Computed values

gas-phase reaction Ba(dmae)2 → Ba(dmae) + dmae, dmae: 2-dimethylaminoethoxo / CCSD(T)//PBE0-D3(BJ) (remark: not checked against measurements) / ΔH_diss(298 K) of the bond: 436.9 kJ/mol
O3(a) → O2(a) + O(a) on the Rh(111) surface with a preadsorbed chlorine density of 6.0 atoms/nm², simulation cell of 1.01 nm² in the surface plane / rev-vdW-DF2 (remark: not checked against measurements; an adsorbed state may be short-lived; it may split as it lands) / reaction energy with each species adsorbed separately: -2.05 eV